DFT results

[dielectric-dependent range-separated hybrid r2SCAN] O on S's site in free-standing monolayer 1T-ZrS2 (remark: the defect holds the carrier little better than the perfect sheet does; such values missed their lab check): (2+/0) defect level above the top of the valence band = 0.16 eV, (2+/0) defect level below the bottom of the conduction band = 2.70 eV, absolute (+2/0) transition level (vacuum level = 0) = -7.35 eV
[G0W0@r2SCAN + r2SCAN relaxation energies] β-Si3N4, interstitial B (B_i) (remark: a lower state may be missing; the guest may have taken a host atom's site; the host's gap may be too narrow; not converged with the cell's size; not checked against measurements): (2+/+) defect level above the top of the valence band = 1.67 eV, (+/0) defect level above the top of the valence band = 3.85 eV
[G0W0@r2SCAN + r2SCAN relaxation energies] α-Al2O3, Rh-on-Al substitution (Rh_Al) (remark: less sure for a partly filled d or f shell; the host's gap may be too narrow; not converged with the cell's size; not checked against measurements): (+/0) defect level above the top of the valence band = 2.50 eV, (0/-) defect level above the top of the valence band = 6.04 eV
[DFT-HSE06] diamond cubic Si, pair made of interstitial F and interstitial O (F_i–O_i), lowest-energy configuration for each charge state: (+/-) defect level above the top of the valence band = 0.74 eV, dε(+1/-1)/dP, referenced to the VBM = -23 meV/GPa, pressure derivative of the (+1/-1) level depth below the conduction-band minimum = 5 meV/GPa
[r2SCAN+rVV10+SOC] vacancy of W in free-standing monolayer WSe2 (2H) under 2% biaxial compression (remark: such values missed their lab check): (+/0) defect level above the top of the valence band = -0.22 eV, (+/0) defect level below the bottom of the conduction band = 1.64 eV, absolute (+1/0) transition level (vacuum level = 0) = -5.25 eV, (0/-) defect level above the top of the valence band = 0.79 eV, (0/-) defect level below the bottom of the conduction band = 0.63 eV, absolute (0/-1) transition level (vacuum level = 0) = -4.23 eV
[DFT-HSE06] monoclinic HfO2 (No. 14), Pd-on-Hf substitution (Pd_Hf), overall spin moment 1 μB when the defect charge is +1, 0 μB when it is 0 (remark: the host itself traps this carrier about as well): (+/0) defect level above the top of the valence band = 0.51 eV, (+/0) defect level below the bottom of the conduction band = 5.21 eV
[DD-RSH-CAM + a hydrogenic model with r2SCAN's band mass] t-Te, substitutional As impurity (As_Te) (remark: an unsure finite-size correction; spin-orbit coupling matters here, and is left out; this method missed its lab check): (0/-) defect level above the top of the valence band = 0.00 eV, (0/-) defect level below the bottom of the conduction band = 0.44 eV
[DFT-HSE06] rutile MgF2 (P42/mnm), Mo on Mg's site (remark: less sure for a partly filled d or f shell; the host's gap may be too narrow): (2+/+) defect level above the top of the valence band = 2.69 eV, (2+/+) defect level below the bottom of the conduction band = 6.78 eV, (+/0) defect level above the top of the valence band = 7.13 eV, (+/0) defect level below the bottom of the conduction band = 2.34 eV
[DD-RSH-CAM] wurtzite AlN (No. 186), Au-on-Al substitution (Au_Al) (remark: spin-orbit coupling matters here, and is left out; less sure for a partly filled d or f shell): (-/2-) defect level above the top of the valence band = 3.30 eV, (-/2-) defect level below the bottom of the conduction band = 3.10 eV
[r2SCAN+rVV10] Ru substitutional at the Mo site of freestanding single-layer 2H-MoTe2 (remark: such values missed their lab check): (2+/+) defect level above the top of the valence band = -0.31 eV, (2+/+) defect level below the bottom of the conduction band = 1.49 eV, absolute (+2/+1) transition level (vacuum level = 0) = -5.39 eV, (+/0) defect level above the top of the valence band = 0.37 eV, (+/0) defect level below the bottom of the conduction band = 0.80 eV, absolute (+1/0) transition level (vacuum level = 0) = -4.71 eV
[G0W0@r2SCAN + r2SCAN relaxation energies] Si2CN4 (No. 41), P-on-Si substitution (P_Si) (remark: the host's gap may be too narrow; not converged with the cell's size; not checked against measurements): (+/-) defect level above the top of the valence band = 4.44 eV
[r2SCAN+rVV10] Sb on In's site beside a vacancy of Se in free-standing monolayer InSe (remark: such values missed their lab check): (2+/+) defect level above the top of the valence band = 0.05 eV, (2+/+) defect level below the bottom of the conduction band = 2.03 eV, absolute (+2/+1) transition level (vacuum level = 0) = -6.22 eV, (+/0) defect level above the top of the valence band = 0.49 eV, (+/0) defect level below the bottom of the conduction band = 1.58 eV, absolute (+1/0) transition level (vacuum level = 0) = -5.78 eV